the reaction MoF6(g) + 3/4 Si2Cl6(g) + 9/4 H2(g) → Mo(s) + 3/2 SiF4(g) + 9/2 HCl(g) was studied in ωB97M(2) with measured sublimation enthalpies (remark: the same calculation in ωB97M-V missed its lab check), where its reaction enthalpy at 298 K equals -4.79 eV.

Within CCSD(T) with measured sublimation enthalpies, the reaction RhCp(CO)2(g) + 23/6 O3(g) → Rh(s) + 2/3 CpH(g) + 5/3 CO2(g) + 2 CO(g) + 23/6 O2(g) + 1/2 H2O(g) is found to have a reaction enthalpy at 298 K of -13.52 eV.

the reaction Ru(C2H5)Cp(CO)2(g) + 19/2 O2(g) → Ru(s) + 7 CO2(g) + 2 CO(g) + 5 H2O(g) was studied in ωB97M-V with measured sublimation enthalpies (remark: this method missed its lab check), where its reaction enthalpy at 298 K equals -40.61 eV.

Within ωB97M-V with measured sublimation enthalpies, the reaction IrCp(CO)2(g) + 23/2 N2O(g) → Ir(s) + 5 CO2(g) + 2 CO(g) + H2(g) + 23/2 N2(g) + 3/2 H2O(g) (remark: this method missed its lab check) is found to have a reaction enthalpy at 298 K of -34.91 eV.